First-principles data

Within GFN1-xTB (tight binding), Cu7Ag [Fm-3m] is found to have a bulk modulus of 82 GPa.
Ti2Pt2GeSi [P-4m2] was studied in DFT (r2SCAN), where its hole mass (harmonic mean over directions) equals 0.655 m_e.
NbCoSi [F-43m] was studied in M08-SO, where its calculated band gap equals 3.67 eV.
Within hybrid DFT (HSE06), MgAg2SiSe4 [I-4] is found to have a calculated band gap of 2.15 eV.
Within HSE03, RhPtAl2 [Cmmm] (constrained to the RhNiAl2 lattice) (remark: doubtful: it relaxed to a cell whose proportions differ from the given one's by over 8%) is found to have a density of states within about 0.2 eV of the Fermi level of 0.265 states/eV per atom and a mean Fermi velocity of 8.378 10⁵ m/s.
Within AM05, TaVGe2Si2 [Amm2] (remark: doubtful: it includes the strain energy of another functional's geometry) is found to have an energy of formation of -0.35 eV/atom.
MgZnO2 [P6_3mc] (at 1.5 GPa) was studied in DFT (r2SCAN), where its calculated band gap equals 2.26 eV. Measurements on Mg0.5Zn0.5O (alloy) find a band gap of 4.5 eV (film, metastable solid solution).
BaNiAs [P-6m2] was studied in DFT (PBEsol) (remark: without LO-TO splitting), where its top optical phonon equals 236 cm-1.